a Si dangling bond back-bonded to three O atoms near the SiO2/Si(111) interface (depth in a-SiO2 = 4.8 Å, relative to interface 2) was studied in HSE (remark: one site in one model; one charge is only metastable; this method missed its lab check), where its ε(0/-1) − E_VBM, Si equals 1.96 eV, its (0/-1) charge transition level below the CBM of Si equals -0.84 eV, its (0/-1) charge transition level above the VBM of amorphous SiO2 equals 5.55 eV and its (0/-1) charge transition level below the CBM of amorphous SiO2 equals 1.92 eV.